Simulation summary

At the r²SCAN+rVV10 level, a single Mo adatom on Cu(100) with Ga in a quarter of its top layer (remark: the adatom is metastable, as it's lower once it enters or rearranges the surface; the added element's arrangement is assumed) shows a d(ad–Cu), shortest, most stable site of 2.59 Å, a vertical adatom height in the most favourable adsorption site, referenced to the clean surface's outermost atom of 1.81 Å, a Bader partial charge at the energetically preferred site of 0.35 e and a magnitude of the adatom's Hirshfeld magnetic moment (spin only) at the lowest-energy site of 3.91 Bohr magnetons.